## K2LiCaBr5 [Cmc2_1]
r2SCAN+rVV10 results
Vzz(Li): 0.124 ×10²¹ V/m²
EFG asymmetry (Li): 0.44
modulus of the lithium nuclear quadrupole coupling e²Qq/h: 0.120 MHz
highest nuclear quadrupole resonance frequency of lithium: 0.062 MHz
Vzz(Ca): -1.35 ×10²¹ V/m²
EFG asymmetry (Ca): 0.81